Calculated properties

Compound, Symmetry, Case, Method, Remark, Result
amorphous In-Zn oxide (In:Zn = 1:2), -, "Zn atom (bonded to 4 O; 3.73 Å from the defect) at an O vacancy (charge 0; the missing O was bonded to 2 In and 2 Zn; nearest metals In at 1.5 Å, Zn at 1.9 Å, In at 2.6 Å, Zn at 3.0 Å and Zn at 3.0 Å)", HSE06 on r2SCAN geometries, such values missed their lab check; a learned potential made the glass, ⁶⁷Zn NQCC (C_Q) 17.9 MHz
β-Si3N4, P63/m, "interstitial C, charge +1, C1 symmetry, local vibrational mode: the 2nd highest of 2, mostly of atoms other than the defect's C, in a phonon gap", PBEsol at r2SCAN's lattice, "its lab check passed, but had no case like this; may lie within the host's longitudinal optical band", vibrational frequency in the harmonic approximation 744 cm⁻¹
gaseous MoCl(NMe2), -, name: chloro(dimethylamido)molybdenum, r2SCAN-D4//ωB97X-D3(BJ), -, triplet energy relative to the quintet (without ZPE) 0.91 eV
gaseous SiH2Me, -, name: dihydrido(methyl)silicon, PBE0-D3(BJ)//ωB97X-D3(BJ), this method's mean absolute error is over its lab check's limit, EA_adiab 1.01 eV
gas-phase dissociative ionization e⁻ + ZrCp(NH2)3 → Zr(NH2)3 + Cp⁺ + 2 e⁻, -, -, ωB97M-V//ωB97X-D3(BJ), not checked against measurements, minimum energy thermochemically required for the reaction at 0 K 12.46 eV
CoSi2, Fm-3m, zinc atom occupying a silicon lattice site, PBEsol + defect scattering theory, not checked against measurements, Δρ0/c in the dilute limit 6.41 μΩ cm per at.%
"In-Ga-Zn oxide (amorphous, 2:1:1 metal atomic ratio)", -, "Ga atom (bonded to 4 O at 1.82 to 1.90 Å), undefected host, quenched structure no. 5", r2SCAN with semicore states, such values missed their lab check; a learned potential made the glass, ⁷¹Ga quadrupole coupling C_Q (eQV_zz/h) 22.2 MHz
interstitial hydrogen near the interface of a HfO2/SiO2 stack on Si0.75Ge0.25(001) strained to the Si lattice, -, "in Si0.75Ge0.25, 6.6 Å from the lower Si0.75Ge0.25(001)/SiO2 interface (no. 4), bonded to 2 Si for q = +1 and 1 Si for q = -1", DFT-HSE06, one site in one model; shallow levels aren't counted, stable charge state at the VBM of Si0.75Ge0.25 1 e; stable charge state for the Fermi level at the Si0.75Ge0.25 conduction band minimum -1 e
"SiH3CH3(ads) on TiSi(210) (Si-term., b < c < a)", -, -, detailed balance with unit sticking on rev-vdW-DF2, this method missed its lab check on binding energies, log10 k_des(200 °C) in s⁻¹ 4.7; log10 k_des(300 °C) in s⁻¹ 6.8; log10 k_des(400 °C) in s⁻¹ 8.2
reaction H2O + Si(GeH3)(OSiH3)3 → Si(OH)(OSiH3)3 + GeH4 in aqueous solution, -, "1 molar in pure water, molecules treated as undissociated, explicit solvent omitted", ωB97M-V/C-PCM//B3LYP-D4, checked against only a few measurements, ΔG of reaction (25 °C) -114.5 kJ/mol
"H/Si(100)-(2×1) (1 ML, one H per dimer atom)", -, "N atom (in C10H24MoN3; bonded to 2 C and Mo) of the adsorbed product of the step Si-H* + Mo(NtBu)2(NMe2)2 → Si-Mo(NtBu)2(NMe2)* + HNMe2, coverage 0.85 × 10¹⁴ cm⁻²", HSE06 ΔSCF on r2SCAN+rVV10 geometries, not checked against measurements; the product may have lower forms, core-level N 1s binding-energy shift (relative to N bonded to 2 C and Mo in gaseous Mo(NtBu)2(NMe2)2) 0.11 eV
α-Al2O3, R-3c, "tungsten interstitial defect, lowest-energy structure taken separately for each charge", DFT-HSE06, the same atoms are lower as another defect; a doubtful state; not checked against measurements, "lowest eigenvalue of the elastic dipole tensor in charge state +4, with the Fermi level at the VBM (positive for lattice expansion) 27.0 eV; median eigenvalue of Pij for q = +4 and EF = Ev (positive = lattice expansion) 27.0 eV; most positive principal value of the elastic dipole tensor for charge state +4, Fermi level pinned at the VBM (positive for an expansive defect) 65.9 eV"